Calculations on Na2SnI3Cl in Amm2 with PET-OMat-S (machine-learned potential) yield an E_form of -1.20 eV/atom. Calculations on the (11-20) surface of LaCoPoO6 in P312 (5.2 Å film) with optPBE-vdW yield a computed bandgap energy of 0.35 eV. With HSE06, we obtain for VCu2 in I4/mmm a computed bandgap energy of 0.00 eV. Calculations on a neutral Cu self-interstitial (Cu_i) in Cu6SnO8 in Fm-3m (30-atom supercell) with r²SCAN yield a displacement d_max of the most displaced host atom of 0.065 angstrom. Calculations on Ni on the Cu site (NiCu) in CoCuSn4 in P4/mmm (sublattice concentration 1/4) with r²SCAN yield a lattice parameter along the a axis of 4.419 angstrom, a unit-cell parameter c of 6.239 angstrom, an average bond length at the dopant site (8 nearest neighbors) of 2.694 angstrom and a relative change in mean atomic volume of -1.217 %. Calculations on B substituting for Sn in α-SnO in P4/nmm (1 in 16) with SevenNet-l3i5 (machine-learned potential) (remark: doubtful: it includes the strain energy of another functional's geometry) yield a substitution energy of -0.83 eV. With LDA, we obtain for the (110) facet of HfNH in F-43m (t_film = 10.4 Å) an ionization energy of 4.76 eV. With EAM (force field), we obtain for Zr5Ti3Co2Ag6 in I4mm a mean atomic volume of 18.3 Å^3/atom. Calculations on Cs3Bi3S3TeSe2 in Cm with r²SCAN yield an arithmetic mean of the Voigt and Reuss shear moduli of 18.64 GPa, a Young's modulus (Voigt–Reuss–Hill average) of 47.13 GPa, an energy of mixing ΔE_mix (reference states: CsBiSTe and CsBiSSe, both in space group R3m) of 6.205 meV per atom, a Poisson's ratio (Voigt–Reuss–Hill average) of 0.265, an aggregate compressional wave velocity VP of 3.170 km s⁻¹ and a shear sound speed (polycrystalline) of 1.794 km s⁻¹. With HSE06, we obtain for In substituting for Si (site 2 of 2) in α-Si3N4 in P31c (1 in 12) a total spin magnetic moment of the cell of 1 Bohr magnetons and a largest atomic spin magnetic moment of 0.224 Bohr magnetons. Calculations on the (110) facet of ScHfRhCo in F-43m (t_film = 11.2 Å) with r²SCAN yield an E_surf of 1.90 J/m². Calculations on a (100) film of LaIrAl3 (about 9 Å thick) with HISS+SOC yield a WF of 3.87 eV. With LDA, we obtain for Ba2PtCu in R3m (remark: doubtful: it includes the strain energy of another functional's geometry) an E_form of -0.40 eV/atom. With LDA, we obtain for Te on the As site (TeAs) in chalcopyrite zinc silicon diarsenide (sublattice concentration 1/16) (remark: doubtful: it includes the strain energy of another functional's geometry) a substitution energy of 1.23 eV. With PBEsol+D3, we obtain for CdHgAs4 in F222 (remark: doubtful: it includes the strain energy of another functional's geometry) an energy of mixing ΔE_mix (reference states: CdAs2 and HgAs2, both in space group I4122) of 4.764 meV per atom. With HSE06, we obtain for Hf9Zr13Ta2N24 in P3 (far pair) (remark: doubtful: it includes the strain energy of another functional's geometry) an E(pair) − E(isolated defects) of -0.009 eV. With GGA-PBEsol, we obtain for the (110) surface of RuSn4 in Ccce (11.0 Å film) a density of states within about 0.2 eV of the Fermi energy of 0.560 states/eV per atom. Calculations on the (010) facet of Mg8Ag2In in Imm2 (t_film = 21.3 Å) with GGA-PBEsol yield an E_surf of 0.78 J/m². With rMS-RPBEl, we obtain for a neutral Pt vacancy (VPt) in NbPtCu4 in F-43m (pure-element reservoirs, 24-atom supercell) (remark: doubtful: it includes the strain energy of another functional's geometry) a defect formation energy of 3.66 eV. Calculations on HgZn3Se3Te in Pm with TPSS (remark: doubtful: it includes the strain energy of another functional's geometry) yield an E_form of -0.46 eV/atom. With r2SCAN-L, we obtain for LaTiIr2Ga in I-4m2 a density of states within about 0.2 eV of the Fermi energy of 0.832 states/eV per atom. With WC, we obtain for the (001) surface of AlP in P42/mnm (3.9 Å film) an ionization energy of 5.96 eV. Calculations on Cd substituting for Ag in Ag3SO4F in P-43m (1 in 12) with HSE06 (remark: doubtful: it includes the strain energy of another functional's geometry) yield a substitution energy of -0.29 eV. Calculations on Se substituting for S (site 2 of 6) in AgP2BiS6 in P-1 (1 in 24) with r2SCAN+D3(BJ)-ATM (remark: doubtful: it includes the strain energy of another functional's geometry) yield a substitution energy of 0.33 eV. With LDA, we obtain for ZrHgS2 in C2/c (remark: doubtful: it includes the strain energy of another functional's geometry) an E_form of -1.19 eV/atom. Calculations on a (10-10) thin film of ruthenium monoboride (around 12 angstroms thick, outermost boron swapped out for carbon) with r²SCAN yield a WF of 5.00 eV. With r²SCAN, we obtain for Ni on the Co site (NiCo) in Co2In3 in P-3m1 (sublattice concentration 1/12) (remark: doubtful: the cells may differ in a second way, such as a distortion that only some of them made, so their differences needn't come from the stated change) a density of states within about 0.4 eV of the Fermi energy of 0.588 states/eV per atom, a spin polarization P close to the Fermi level of -47.09 %, a total spin magnetic moment of the cell of 11.44 Bohr magnetons and a largest atomic spin magnetic moment of 1.512 Bohr magnetons. Calculations on Na3Cu2SbO6 in C2/m with r²SCAN (remark: not the ground state) yield a largest atomic spin magnetic moment of 0.668 Bohr magnetons. With r²SCAN, we obtain for a neutral Sb vacancy (VSb) in Cs2Li4AsSb in Pmm2 (32-atom supercell) a total spin magnetic moment of the cell of 1 Bohr magnetons and a largest atomic spin magnetic moment of 0.036 Bohr magnetons. With r²SCAN, we obtain for Be on the Ni site (BeNi) in LaNiO3 in R-3c (12.5% Be doping) a density of states within about 0.4 eV of the Fermi energy of 0.072 states/eV per atom, a spin polarization P close to the Fermi level of 77.95 %, a total spin magnetic moment of the cell of 6 Bohr magnetons and a largest atomic spin magnetic moment of 1.335 Bohr magnetons. With GGA-PBEsol, we obtain for Sb on the Sn site (SbSn) (site 2 of 3) in Sn3Ge2 in F222 (sublattice concentration 1/18) a density of states within about 0.4 eV of the Fermi energy of 0.187 states/eV per atom. Calculations on Nb3MoRu2 in P4/mmm with HLE17 (remark: doubtful) yield a density of states within about 0.2 eV of the Fermi energy of 0.943 states/eV per atom.